{"formula": "wurtzite GaN", "sg": "P63mc", "case": "iridium incorporated on the gallium sublattice, charge -1, spin 3/2, about C3v symmetry, nucleus: Ga with 4 N at 1.90 to 1.97 Å, 3.15 Å from the atom with the most spin, mean of 3 alike", "xc": "DFT-HSE06", "⁶⁹Ga quadrupole coupling constant [MHz]": -12.7, "quadrupole asymmetry parameter": 0.33, "site spin magnetisation (Voronoi-cell integration) [electrons]": 0.010, "s-orbital spin population in the atom's PAW sphere [electrons]": 0.002, "spin-up minus spin-down p occupation in the atom's PAW sphere [electrons]": 0.003, "d-projected spin magnetization within the atom's PAW sphere [electrons]": 0.003}